Relaxed structures from a DFT study of OH on Te's site in free-standing monolayer GaTe

They can include metastable forms and reference structures, such as a clean host or a free molecule. Learned potentials proposed many of the starting structures, and made any amorphous part.

A slab (Ga72HOTe71, charge +2, net moment 1 μB), relaxed in r2SCAN+rVV10:
145
Lattice="24.3866 0 0 -12.1933 21.1194 0 0 0 21" pbc="T T F"
Te -0.003 2.348 7.814
Te 4.087 2.327 7.992
Te 8.131 2.346 8.04
Te 20.273 2.342 7.968
Te 12.191 2.352 8.05
Te 16.243 2.351 8.036
Te 2.035 5.844 8.026
Te -2.053 5.911 7.968
Te 18.263 5.882 8.027
Te -4.076 9.396 8.036
Te 0.009 9.388 8.021
Te -6.104 12.905 8.05
Te -8.128 16.423 8.04
Te -10.133 19.935 7.992
Te -6.067 19.928 8.015
Te 6.099 19.936 8.02
Te 10.182 19.953 8.026
Te 6.092 5.862 8.056
Te 10.15 5.861 8.076
Te 14.212 5.868 8.06
Te 4.064 9.363 8.076
Te 8.117 9.384 8.108
Te 12.186 9.39 8.11
Te 16.249 9.397 8.06
Te -2.026 12.889 8.074
Te 2.054 12.89 8.073
Te 6.106 12.9 8.088
Te 10.157 12.917 8.108
Te 14.224 12.917 8.075
Te -4.058 16.409 8.075
Te 0.02 16.414 8.112
Te 4.089 16.414 8.072
Te 8.148 16.437 8.076
Te 12.194 16.431 8.056
Te -2.015 19.948 8.075
Te 2.049 19.948 8.074
Ga -2.004 3.504 9.055
Ga 0.039 0.065 9.172
Ga 1.995 3.453 9.174
Ga 8.128 0.003 9.3
Ga 12.21 0.015 9.315
Ga 16.286 0.01 9.304
Ga 20.322 0.003 9.252
Ga 6.092 3.51 9.295
Ga 10.155 3.509 9.324
Ga 14.218 3.521 9.318
Ga 18.272 3.535 9.272
Ga -0.003 7.037 9.252
Ga 4.053 7.009 9.322
Ga 8.116 7.023 9.335
Ga 12.183 7.027 9.331
Ga 20.299 7.047 9.272
Ga 16.239 7.05 9.312
Ga -2.028 10.529 9.304
Ga 2.031 10.538 9.323
Ga 10.15 10.566 9.344
Ga 14.231 10.574 9.331
Ga 18.285 10.564 9.318
Ga 0.016 14.045 9.319
Ga -8.123 14.088 9.324
Ga -4.07 14.056 9.315
Ga 4.076 14.072 9.341
Ga 12.201 14.097 9.335
Ga -10.155 17.607 9.296
Ga -6.101 17.597 9.3
Ga -2.032 17.599 9.309
Ga 2.069 17.602 9.319
Ga 6.114 17.61 9.323
Ga 10.182 17.623 9.322
Ga -8.1 21.102 9.258
Ga 6.077 10.554 9.352
Ga 8.124 14.098 9.352
Ga 22.067 3.685 11.466
Ga 0.149 0.181 11.597
Ga 1.947 3.297 11.599
Ga 8.132 0.002 11.729
Ga 12.216 0.015 11.746
Ga 16.299 0.012 11.733
Ga 20.342 0.013 11.673
Ga 6.079 3.51 11.723
Ga 14.221 3.522 11.745
Ga 18.254 3.558 11.703
Ga -0.003 7.015 11.673
Ga 16.231 7.055 11.74
Ga 20.27 7.051 11.703
Ga -2.023 10.517 11.733
Ga 2.028 10.523 11.75
Ga 18.285 10.561 11.745
Ga -4.067 14.051 11.746
Ga -10.162 17.618 11.723
Ga -6.097 17.595 11.729
Ga -2.029 17.597 11.749
Ga 6.126 17.62 11.75
Ga -8.078 21.089 11.684
Ga 10.149 3.507 11.751
Ga 4.018 6.946 11.751
Ga 8.106 7.019 11.766
Ga 12.179 7.026 11.763
Ga 6.065 10.538 11.782
Ga 10.146 10.568 11.78
Ga 14.23 10.578 11.763
Ga 0.018 14.04 11.756
Ga -8.125 14.095 11.751
Ga 4.078 14.071 11.768
Ga 8.132 14.116 11.782
Ga 12.199 14.108 11.766
Ga 2.075 17.602 11.756
Ga 10.219 17.685 11.752
O 0.428 2.102 12.221
Te 4.013 2.306 12.944
Te 20.363 2.369 12.936
Te 1.923 5.663 12.912
Te -2.032 5.819 12.936
Te -10.152 20.009 12.945
Te 10.282 20.142 12.913
Te 8.103 2.335 13.004
Te 12.194 2.349 13.018
Te 16.275 2.354 13.001
Te 6.069 5.83 13.018
Te 10.145 5.85 13.016
Te 14.221 5.863 13.013
Te 18.275 5.875 12.993
Te -0.001 9.324 12.996
Te 4.025 9.31 13.019
Te -4.063 9.367 13.001
Te 8.113 9.372 13.015
Te 12.192 9.386 12.995
Te 16.257 9.391 13.014
Te -6.099 12.903 13.019
Te -2.027 12.87 12.985
Te 2.045 12.874 13.014
Te 6.101 12.903 13.037
Te 10.166 12.926 13.015
Te 14.231 12.927 13.017
Te -4.063 16.411 12.976
Te 0.019 16.414 12.958
Te 4.098 16.43 13.014
Te -8.132 16.453 13.004
Te 8.175 16.497 13.019
Te 12.211 16.467 13.019
Te -6.079 19.935 12.989
Te -2.019 19.951 12.976
Te 2.066 19.958 12.985
Te 6.149 19.977 12.996
H 0.363 2.138 13.186

A slab (Ga72HOTe71, charge +1), relaxed in r2SCAN+rVV10:
145
Lattice="24.3866 0 0 -12.1933 21.1194 0 0 0 21" pbc="T T F"
Te 0.005 2.349 7.814
Te 4.116 2.342 7.975
Te 8.149 2.347 8.046
Te 20.297 2.326 7.996
Te -2.035 5.848 8.03
Te 2.055 5.912 7.975
Te 6.129 5.884 8.034
Te -0.006 9.397 8.027
Te 4.076 9.402 8.046
Te -6.089 19.934 8.026
Te 6.059 19.924 8.016
Te 10.131 19.933 7.997
Te -10.177 19.951 8.03
Te 12.199 2.346 8.062
Te 16.253 2.341 8.053
Te 10.182 5.873 8.063
Te 14.236 5.869 8.072
Te 18.289 5.867 8.059
Te -4.065 9.37 8.083
Te 8.146 9.4 8.063
Te 12.207 9.393 8.08
Te 16.263 9.387 8.086
Te -6.104 12.901 8.096
Te -2.044 12.9 8.067
Te 2.024 12.901 8.058
Te 6.1 12.91 8.062
Te 10.169 12.913 8.073
Te 14.23 12.909 8.087
Te -8.143 16.433 8.083
Te -4.075 16.417 8.067
Te -0.014 16.417 8.062
Te 4.047 16.412 8.052
Te 8.123 16.423 8.053
Te 12.194 16.424 8.058
Te -2.04 19.94 8.058
Te 2.012 19.937 8.051
Ga 2.005 3.503 9.059
Ga -0.037 0.062 9.168
Ga -1.997 3.455 9.169
Ga 6.122 3.536 9.275
Ga 10.176 3.527 9.32
Ga 14.23 3.52 9.326
Ga 18.29 3.515 9.296
Ga 0.003 7.047 9.253
Ga 12.209 7.046 9.336
Ga 16.264 7.039 9.337
Ga 20.328 7.015 9.322
Ga 4.091 7.052 9.275
Ga 8.158 7.056 9.316
Ga -2.031 10.556 9.324
Ga 2.028 10.555 9.306
Ga 6.111 10.567 9.321
Ga 10.175 10.569 9.336
Ga 14.234 10.564 9.349
Ga -4.067 14.077 9.341
Ga -0.009 14.072 9.324
Ga 4.057 14.071 9.32
Ga 8.131 14.082 9.326
Ga 12.197 14.084 9.338
Ga -6.098 17.601 9.323
Ga -2.042 17.593 9.324
Ga 2.02 17.591 9.317
Ga 6.079 17.589 9.303
Ga 10.157 17.6 9.297
Ga 14.208 17.615 9.322
Ga -8.12 21.117 9.253
Ga -4.07 21.117 9.306
Ga -0.01 21.116 9.319
Ga 4.047 21.107 9.303
Ga 8.09 21.096 9.258
Ga -6.093 10.551 9.353
Ga -8.133 14.086 9.353
Ga 2.31 3.68 11.471
Ga 24.24 0.182 11.592
Ga 22.441 3.3 11.592
Ga 4.053 0.008 11.674
Ga 8.11 -0.001 11.733
Ga 10.173 3.528 11.747
Ga 18.304 3.515 11.724
Ga 6.14 3.558 11.705
Ga 0.002 7.024 11.674
Ga 20.363 6.953 11.75
Ga 4.119 7.056 11.705
Ga 8.165 7.06 11.743
Ga 2.023 10.543 11.733
Ga 6.11 10.564 11.748
Ga 4.054 14.067 11.746
Ga -6.11 17.611 11.75
Ga 2.018 17.59 11.744
Ga 6.075 17.587 11.73
Ga 10.165 17.612 11.724
Ga -0.015 21.116 11.745
Ga 4.044 21.106 11.729
Ga 8.069 21.084 11.684
Ga 14.236 3.518 11.753
Ga 12.213 7.045 11.763
Ga 16.274 7.035 11.765
Ga -6.081 10.535 11.781
Ga -2.029 10.541 11.75
Ga 10.177 10.573 11.763
Ga 14.238 10.565 11.776
Ga -8.142 14.104 11.781
Ga -4.069 14.076 11.767
Ga -0.011 14.068 11.751
Ga 8.133 14.088 11.753
Ga 12.198 14.094 11.765
Ga -2.047 17.594 11.751
Ga 14.171 17.676 11.75
O -0.421 2.103 12.218
Te 20.376 2.306 12.938
Te 4.025 2.368 12.932
Te -1.923 5.665 12.905
Te 2.032 5.82 12.933
Te 10.154 20.011 12.937
Te -10.28 20.14 12.905
Te 8.117 2.35 12.995
Te 12.196 2.342 13.01
Te 16.283 2.331 12.994
Te 18.314 5.835 13.016
Te 6.115 5.876 12.991
Te 10.173 5.869 13.016
Te 14.242 5.858 13.023
Te -4.026 9.316 13.012
Te 0.003 9.333 12.992
Te 4.062 9.373 12.995
Te 8.138 9.394 13.016
Te 12.201 9.39 13.029
Te 16.267 9.376 13.037
Te -6.099 12.904 13.029
Te -2.035 12.885 13.019
Te 2.023 12.882 13.004
Te 6.095 12.909 13.011
Te 10.163 12.923 13.023
Te 14.222 12.919 13.037
Te -4.084 16.433 13.019
Te -0.013 16.418 13.01
Te 4.052 16.415 13.002
Te -8.17 16.493 13.011
Te 8.129 16.454 12.995
Te 12.179 16.461 13.017
Te -2.057 19.949 13.004
Te 2.017 19.94 13.002
Te 6.074 19.932 12.991
Te -6.141 19.974 12.992
H -0.382 2.125 13.186

A slab (Ga72HOTe71, net moment 1 μB), relaxed in r2SCAN+rVV10:
145
Lattice="24.3866 0 0 -12.1933 21.1194 0 0 0 21" pbc="T T F"
Te 0 2.287 7.816
Te -2.022 5.891 7.943
Te 2.023 5.891 7.943
Te -10.134 19.91 7.903
Te 10.136 19.91 7.903
Te 4.037 2.351 7.996
Te 8.107 2.356 8.029
Te 12.194 2.356 8.036
Te 16.28 2.356 8.029
Te 20.351 2.351 7.995
Te 6.092 5.86 7.999
Te 10.158 5.858 8.02
Te 14.229 5.858 8.02
Te 18.296 5.86 7.999
Te -4.06 9.392 7.98
Te 0.001 9.427 7.958
Te 4.061 9.392 7.981
Te 8.125 9.374 8
Te 12.194 9.369 8.004
Te 16.263 9.374 7.999
Te -6.091 12.902 7.983
Te -2.034 12.932 7.981
Te 2.036 12.932 7.982
Te 6.092 12.902 7.984
Te 10.158 12.887 7.983
Te 14.23 12.887 7.983
Te -8.121 16.41 7.976
Te -4.065 16.443 7.992
Te 0.001 16.449 7.996
Te 4.067 16.443 7.992
Te 8.123 16.41 7.976
Te 12.194 16.403 7.959
Te -6.097 19.956 7.982
Te -2.033 19.964 8.006
Te 2.034 19.964 8.006
Te 6.098 19.956 7.982
Ga -1.936 3.51 9.135
Ga 1.937 3.51 9.135
Ga -4.052 7.041 9.232
Ga 4.053 7.041 9.232
Ga 0.001 7.078 9.205
Ga -6.091 10.559 9.247
Ga -2.032 10.583 9.231
Ga 2.034 10.583 9.232
Ga 6.093 10.559 9.247
Ga -4.07 14.094 9.245
Ga 0.001 14.099 9.245
Ga 4.071 14.094 9.245
Ga 8.128 14.069 9.242
Ga 12.194 14.064 9.233
Ga 16.26 14.069 9.241
Ga -6.108 17.609 9.242
Ga 6.109 17.609 9.243
Ga 10.165 17.592 9.212
Ga 14.223 17.591 9.211
Ga -8.157 21.1 9.224
Ga 8.158 21.1 9.224
Ga 12.194 21.068 9.165
Ga 8.117 -0.002 9.266
Ga 12.194 0.002 9.277
Ga 16.271 -0.002 9.266
Ga 6.056 3.52 9.272
Ga 10.148 3.518 9.289
Ga 14.24 3.518 9.288
Ga 18.331 3.52 9.272
Ga 8.12 7.032 9.267
Ga 12.194 7.03 9.275
Ga 16.268 7.033 9.266
Ga 10.16 10.549 9.255
Ga 14.228 10.549 9.255
Ga -2.036 17.614 9.257
Ga 2.037 17.614 9.257
Ga 0.002 0.078 11.617
Ga -1.81 3.599 11.559
Ga 1.81 3.599 11.559
Ga 0.001 7.115 11.633
Ga 10.175 17.594 11.64
Ga 14.213 17.594 11.639
Ga 8.102 0.002 11.692
Ga 12.194 0.003 11.703
Ga 16.286 0.002 11.691
Ga 5.982 3.519 11.7
Ga 10.128 3.516 11.716
Ga 14.26 3.516 11.716
Ga 18.405 3.519 11.699
Ga 8.114 7.028 11.694
Ga 12.194 7.028 11.701
Ga 16.273 7.028 11.693
Ga -4.057 7.052 11.659
Ga 4.058 7.051 11.659
Ga 10.158 10.548 11.681
Ga 14.23 10.548 11.681
Ga -6.09 10.562 11.673
Ga -2.034 10.594 11.658
Ga 2.036 10.594 11.658
Ga 6.092 10.562 11.674
Ga -8.127 14.073 11.667
Ga -4.074 14.1 11.671
Ga 0.001 14.103 11.671
Ga 4.075 14.101 11.671
Ga 8.128 14.073 11.668
Ga 12.194 14.061 11.659
Ga -6.118 17.617 11.67
Ga -2.039 17.618 11.684
Ga 2.041 17.618 11.684
Ga 6.12 17.617 11.67
Ga -8.195 21.103 11.65
Ga 8.197 21.103 11.65
O 0 3.078 12.231
Te 8.05 2.35 12.948
Te 16.338 2.35 12.948
Te 3.83 2.358 12.863
Te 20.558 2.358 12.863
Te -1.995 5.892 12.892
Te 1.995 5.891 12.892
Te 6.059 5.868 12.948
Te 18.328 5.868 12.947
Te -4.048 9.394 12.922
Te 0.001 9.434 12.919
Te 4.049 9.394 12.923
Te 8.117 9.382 12.94
Te 12.194 9.382 12.946
Te 16.271 9.382 12.94
Te -6.093 12.907 12.933
Te -2.036 12.932 12.927
Te 2.038 12.932 12.927
Te 6.094 12.907 12.933
Te 10.161 12.898 12.928
Te 14.227 12.898 12.928
Te -8.142 16.422 12.914
Te -4.081 16.447 12.931
Te 0.001 16.445 12.936
Te 4.082 16.447 12.931
Te 8.143 16.422 12.915
Te 12.194 16.41 12.903
Te -10.207 19.928 12.902
Te 10.209 19.93 12.901
Te -6.144 19.968 12.929
Te 6.146 19.968 12.929
Te 12.194 2.351 12.96
Te 10.149 5.867 12.963
Te 14.239 5.867 12.963
Te -2.047 19.96 12.953
Te 2.048 19.96 12.953
H 0 2.915 13.184

A slab (Ga72HOTe71, net moment 1 μB), relaxed in r2SCAN+rVV10:
145
Lattice="24.3866 0 0 -12.1933 21.1194 0 0 0 21" pbc="T T F"
Te -0.055 2.385 7.814
Te 4.076 2.334 7.936
Te 20.274 2.351 7.897
Te -2.054 5.914 7.898
Te -6.066 19.934 7.948
Te -10.139 19.951 7.936
Te 8.127 2.349 7.972
Te 12.183 2.353 7.974
Te 16.236 2.357 7.967
Te 2.019 5.848 7.989
Te 6.084 5.874 7.991
Te 10.143 5.877 7.991
Te 14.203 5.881 7.974
Te 18.265 5.887 7.95
Te -4.079 9.408 7.966
Te 0.004 9.388 7.974
Te 4.057 9.371 8.022
Te 8.115 9.396 8.011
Te 12.174 9.403 7.995
Te 16.238 9.408 7.973
Te -6.102 12.921 7.974
Te -2.023 12.904 7.982
Te 2.043 12.904 7.997
Te 6.101 12.91 8.028
Te 10.151 12.922 8.011
Te 14.212 12.925 7.99
Te -8.126 16.436 7.971
Te -4.048 16.419 7.972
Te 0.016 16.423 7.986
Te 4.077 16.427 7.997
Te 8.144 16.45 8.022
Te 12.185 16.443 7.992
Te -2.013 19.944 7.972
Te 2.044 19.948 7.983
Te 6.103 19.951 7.975
Te 10.176 19.977 7.99
Ga 0.035 0.095 9.131
Ga 1.973 3.451 9.132
Ga 12.205 0.006 9.236
Ga 16.268 0.014 9.234
Ga 20.316 0.043 9.218
Ga 6.088 3.517 9.224
Ga 10.154 3.524 9.238
Ga 14.212 3.532 9.232
Ga 18.28 3.535 9.203
Ga 22.305 3.554 9.162
Ga -0.035 7.032 9.218
Ga 20.309 7.049 9.203
Ga 12.178 7.052 9.245
Ga 16.24 7.056 9.224
Ga -2.034 10.553 9.234
Ga 14.212 10.576 9.245
Ga 18.277 10.574 9.232
Ga -8.131 14.092 9.238
Ga -4.059 14.075 9.235
Ga 0.007 14.077 9.248
Ga -10.158 17.617 9.224
Ga -6.081 17.596 9.222
Ga -2.02 17.598 9.235
Ga 2.043 17.604 9.248
Ga -8.099 21.108 9.196
Ga -4.048 21.116 9.222
Ga 4.04 7.013 9.265
Ga 8.114 7.044 9.258
Ga 2.02 10.558 9.258
Ga 6.084 10.557 9.281
Ga 10.148 10.573 9.266
Ga 4.062 14.087 9.269
Ga 8.13 14.101 9.281
Ga 12.187 14.1 9.258
Ga 6.097 17.619 9.259
Ga 10.177 17.643 9.265
Ga 20.338 0.075 11.645
Ga 0.177 0.162 11.555
Ga 1.988 3.295 11.555
Ga -1.968 3.486 11.616
Ga 18.286 3.543 11.631
Ga -0.052 6.997 11.644
Ga 20.306 7.04 11.631
Ga 16.237 7.058 11.65
Ga -6.073 17.588 11.648
Ga -8.066 21.089 11.624
Ga -4.038 21.113 11.649
Ga 12.212 0.006 11.662
Ga 16.28 0.019 11.662
Ga 6.1 3.517 11.651
Ga 10.156 3.522 11.664
Ga 14.214 3.531 11.658
Ga 4.003 6.949 11.693
Ga 8.107 7.041 11.685
Ga 12.177 7.051 11.672
Ga -2.033 10.54 11.661
Ga 2.015 10.542 11.684
Ga 6.073 10.541 11.708
Ga 10.147 10.574 11.693
Ga 14.212 10.577 11.671
Ga 18.28 10.572 11.658
Ga -8.128 14.092 11.664
Ga -4.055 14.068 11.662
Ga 0.008 14.072 11.675
Ga 4.063 14.086 11.694
Ga 8.138 14.119 11.708
Ga 12.186 14.107 11.685
Ga -10.152 17.608 11.65
Ga -2.016 17.596 11.662
Ga 2.048 17.605 11.675
Ga 6.108 17.631 11.684
Ga 10.214 17.708 11.693
O 0.631 1.99 12.23
Te 4.066 2.308 12.885
Te 8.124 2.337 12.914
Te 12.188 2.352 12.924
Te 16.255 2.369 12.906
Te 20.322 2.404 12.895
Te 1.922 5.665 12.858
Te -2.076 5.843 12.894
Te 6.076 5.841 12.94
Te 10.147 5.866 12.931
Te 14.213 5.878 12.919
Te 18.271 5.884 12.894
Te -0.01 9.342 12.921
Te 4.023 9.324 12.94
Te -4.08 9.386 12.905
Te 12.185 9.397 12.936
Te 16.247 9.4 12.918
Te -6.099 12.917 12.923
Te -2.027 12.889 12.922
Te 2.032 12.894 12.944
Te 14.224 12.928 12.93
Te -8.118 16.444 12.914
Te -4.049 16.417 12.917
Te 0.012 16.425 12.927
Te 4.079 16.441 12.945
Te 8.167 16.502 12.94
Te 12.21 16.466 12.94
Te -6.059 19.93 12.91
Te -2.012 19.945 12.917
Te -10.123 19.974 12.884
Te 2.055 19.959 12.922
Te 6.135 19.985 12.921
Te 10.285 20.152 12.858
Te 8.119 9.384 12.955
Te 6.096 12.913 12.952
Te 10.164 12.925 12.955
H 0.504 2.063 13.186

A slab (Ga72HOTe71, net moment 1 μB), relaxed in r2SCAN+rVV10:
145
Lattice="24.3866 0 0 -12.1933 21.1194 0 0 0 21" pbc="T T F"
Te 4.111 2.346 8.001
Te 20.305 2.322 8.02
Te 0.047 2.373 7.951
Te 2.056 5.906 8.001
Te 6.123 5.881 8.048
Te 6.06 19.924 8.041
Te 10.132 19.942 8.02
Te 8.151 2.348 8.059
Te 12.202 2.344 8.067
Te 16.255 2.339 8.064
Te -2.022 5.838 8.078
Te 10.185 5.874 8.068
Te 14.243 5.87 8.083
Te 18.303 5.863 8.087
Te -4.06 9.361 8.116
Te -0.006 9.378 8.071
Te 4.078 9.403 8.059
Te 8.148 9.402 8.068
Te 12.213 9.397 8.089
Te 16.27 9.388 8.106
Te -6.104 12.901 8.122
Te -2.047 12.894 8.092
Te 2.018 12.894 8.077
Te 6.099 12.913 8.067
Te 10.174 12.918 8.083
Te 14.234 12.915 8.106
Te -8.147 16.441 8.116
Te -4.081 16.418 8.092
Te -0.021 16.413 8.081
Te 4.042 16.409 8.064
Te 8.122 16.426 8.063
Te 12.198 16.437 8.087
Te -6.106 19.943 8.071
Te -2.048 19.938 8.077
Te 2.007 19.933 8.064
Te -10.18 19.968 8.078
Ga 24.345 0.06 9.247
Ga 2.083 3.548 9.249
Ga 22.386 3.452 9.247
Ga 4.063 0.03 9.313
Ga 8.116 0.006 9.329
Ga 6.113 3.529 9.299
Ga 10.176 3.525 9.325
Ga 14.231 3.516 9.33
Ga 18.298 3.503 9.315
Ga 0.026 7.022 9.313
Ga 4.082 7.048 9.299
Ga 12.21 7.045 9.339
Ga 8.15 7.051 9.319
Ga 2.032 10.544 9.329
Ga 6.109 10.568 9.325
Ga 10.175 10.57 9.339
Ga -0.011 14.067 9.343
Ga 4.055 14.066 9.329
Ga 8.129 14.084 9.33
Ga -2.047 17.594 9.343
Ga 2.015 17.588 9.328
Ga 6.076 17.585 9.314
Ga 10.151 17.613 9.315
Ga -0.016 21.117 9.329
Ga 4.042 21.107 9.314
Ga 8.095 21.099 9.287
Ga -4.04 7.004 9.36
Ga 16.273 7.035 9.352
Ga -6.086 10.549 9.376
Ga -2.025 10.549 9.354
Ga 14.238 10.566 9.361
Ga -8.132 14.093 9.376
Ga -4.066 14.078 9.364
Ga 12.198 14.094 9.352
Ga -10.179 17.638 9.36
Ga -6.101 17.61 9.354
Ga 4.036 0.059 11.739
Ga 24.167 0.152 11.669
Ga 22.377 3.252 11.67
Ga 6.123 3.54 11.726
Ga 18.294 3.497 11.743
Ga 2.096 3.556 11.692
Ga 0.038 6.983 11.739
Ga 4.096 7.051 11.727
Ga 8.157 7.055 11.744
Ga 6.065 17.575 11.739
Ga 10.144 17.612 11.742
Ga 4.029 21.103 11.74
Ga 8.052 21.074 11.716
Ga 8.103 0.01 11.756
Ga 10.178 3.525 11.751
Ga 14.231 3.514 11.756
Ga -3.993 6.931 11.788
Ga 12.214 7.045 11.766
Ga 16.283 7.03 11.779
Ga -6.073 10.531 11.804
Ga -2.02 10.533 11.779
Ga 2.029 10.53 11.756
Ga 6.11 10.57 11.751
Ga 10.177 10.574 11.766
Ga 14.241 10.567 11.788
Ga -8.141 14.113 11.803
Ga -4.067 14.077 11.79
Ga -0.012 14.063 11.77
Ga 4.051 14.059 11.755
Ga 8.128 14.086 11.756
Ga 12.199 14.105 11.779
Ga -6.113 17.622 11.779
Ga -2.052 17.596 11.77
Ga 2.011 17.586 11.755
Ga -10.218 17.714 11.788
Ga -0.024 21.117 11.755
O -0.654 1.968 12.334
H 0.203 2.464 12.383
Te 12.2 2.344 13.016
Te 16.261 2.327 13.004
Te 20.309 2.282 12.996
Te 4.09 2.394 12.996
Te 8.141 2.361 13.004
Te -1.921 5.644 12.959
Te 18.314 5.826 13.029
Te 2.087 5.863 12.996
Te 6.123 5.88 12.99
Te 10.177 5.871 13.013
Te 14.242 5.857 13.025
Te -4.025 9.311 13.034
Te 0.006 9.33 13.015
Te 4.084 9.388 13.004
Te 8.142 9.396 13.013
Te 12.202 9.39 13.031
Te 16.267 9.374 13.049
Te -6.099 12.904 13.046
Te -2.036 12.885 13.039
Te 2.023 12.88 13.016
Te 6.098 12.912 13.016
Te 10.162 12.924 13.025
Te 14.22 12.919 13.049
Te -4.084 16.432 13.039
Te -0.017 16.415 13.022
Te 4.042 16.406 13.01
Te 8.115 16.438 13.004
Te -8.174 16.497 13.034
Te 12.171 16.466 13.029
Te -2.059 19.949 13.016
Te 2.004 19.935 13.01
Te 6.045 19.915 13.001
Te -6.141 19.978 13.015
Te 10.1 19.965 12.995
Te -10.297 20.152 12.958

A slab (Ga72HOTe71, charge -1), relaxed in r2SCAN+rVV10:
145
Lattice="24.3866 0 0 -12.1933 21.1194 0 0 0 21" pbc="T T F"
Te 20.204 2.31 7.83
Te -0.052 2.428 7.817
Te -2.058 5.947 7.827
Te 16.183 2.341 7.95
Te 18.253 5.897 7.942
Te 8.11 2.338 8.03
Te 12.151 2.345 7.994
Te 2.055 5.824 8.049
Te 6.095 5.873 8.047
Te 10.143 5.885 8.032
Te 14.191 5.892 7.99
Te -4.088 9.411 8.006
Te 0.013 9.38 8.004
Te 12.176 9.43 8.048
Te 16.231 9.433 8.015
Te -2.032 12.9 8.034
Te -0.003 16.408 8.043
Te 4.067 16.413 8.044
Te -2.047 19.93 8.031
Te 2.01 19.927 8.008
Te 6.075 19.934 8.002
Te 4.057 2.31 8.095
Te 4.074 9.376 8.071
Te 8.128 9.415 8.068
Te -6.114 12.935 8.053
Te 2.041 12.891 8.051
Te 6.115 12.928 8.089
Te 10.167 12.958 8.091
Te 14.209 12.964 8.082
Te -4.075 16.421 8.066
Te -8.155 16.481 8.122
Te 8.162 16.479 8.097
Te 12.21 16.499 8.124
Te -6.117 19.939 8.089
Te 10.185 20.034 8.071
Te -10.215 20.028 8.211
Ga 22.216 3.586 9.059
Ga 16.24 0.005 9.239
Ga 14.185 3.531 9.232
Ga 18.246 3.521 9.153
Ga -0.032 7 9.211
Ga 20.327 7.024 9.195
Ga 16.238 7.064 9.233
Ga 12.181 0 9.264
Ga 20.286 0.045 9.256
Ga 1.922 3.443 9.252
Ga 6.086 3.521 9.298
Ga 10.138 3.524 9.273
Ga 4.054 7.018 9.32
Ga 8.119 7.055 9.305
Ga 12.179 7.066 9.277
Ga -2.029 10.538 9.265
Ga 2.023 10.54 9.303
Ga -6.107 10.575 9.283
Ga 6.093 10.572 9.334
Ga 10.156 10.601 9.325
Ga 14.214 10.601 9.304
Ga -8.131 14.116 9.341
Ga -4.06 14.07 9.309
Ga 0.001 14.061 9.3
Ga 4.058 14.079 9.32
Ga -2.032 17.589 9.303
Ga 2.031 17.591 9.288
Ga 6.085 17.619 9.306
Ga -4.069 21.114 9.305
Ga -0.048 0.216 9.41
Ga 8.138 14.134 9.35
Ga 12.19 14.149 9.359
Ga -6.089 17.605 9.361
Ga -10.166 17.668 9.443
Ga 10.181 17.714 9.353
Ga -8.115 21.112 9.431
Ga 22.281 3.235 11.458
Ga -0.647 1.209 11.584
Ga 18.212 3.528 11.579
Ga -0.022 6.918 11.638
Ga 20.383 6.908 11.624
Ga 16.243 0.006 11.666
Ga 20.266 0.031 11.698
Ga 2.072 3.287 11.694
Ga 6.154 3.522 11.719
Ga 10.163 3.524 11.698
Ga 14.189 3.531 11.657
Ga 4.039 6.956 11.747
Ga 8.126 7.057 11.732
Ga 12.189 7.065 11.703
Ga 16.248 7.061 11.657
Ga -6.074 10.517 11.708
Ga -2.019 10.496 11.691
Ga 2.015 10.502 11.728
Ga 14.221 10.599 11.731
Ga -4.043 14.042 11.735
Ga 0.006 14.042 11.727
Ga 4.056 14.067 11.746
Ga -2.016 17.578 11.73
Ga 2.04 17.587 11.715
Ga 6.091 17.617 11.731
Ga -4.03 21.098 11.73
Ga 0.009 21.117 11.689
Ga 6.087 10.559 11.761
Ga 10.158 10.603 11.752
Ga -8.1 14.09 11.766
Ga 8.151 14.161 11.778
Ga 12.193 14.167 11.786
Ga -6.069 17.585 11.788
Ga 10.241 17.823 11.778
Ga -10.129 17.716 11.871
Ga -8.102 21.027 11.862
O 0.871 1.999 12.543
Te -1.992 5.596 12.812
H 1.396 1.268 12.927
Te 12.191 2.35 12.945
Te 16.214 2.365 12.895
Te 20.192 2.401 12.87
Te 1.973 5.702 12.92
Te 14.227 5.874 12.927
Te 18.275 5.854 12.868
Te -4.036 9.27 12.91
Te -0.013 9.267 12.937
Te 2.036 19.949 12.946
Te 10.243 20.261 12.929
Te 4.171 2.336 13.002
Te 8.169 2.339 12.98
Te 6.115 5.858 12.998
Te 10.169 5.872 12.964
Te 4.046 9.334 12.99
Te 8.135 9.399 13.003
Te 12.194 9.403 12.982
Te 16.252 9.384 12.956
Te -2.015 12.838 12.972
Te -6.067 12.854 12.989
Te 2.028 12.857 12.988
Te 6.105 12.929 13.004
Te 10.167 12.946 13.025
Te 14.228 12.936 13.008
Te -8.092 16.408 13.045
Te -4.022 16.382 13.003
Te 0.018 16.397 12.976
Te 4.063 16.42 12.989
Te 8.173 16.549 12.991
Te -5.989 19.921 13.048
Te -1.987 19.934 12.974
Te 6.056 19.967 12.96
Te 12.189 16.511 13.056
Te -10.06 19.956 13.183
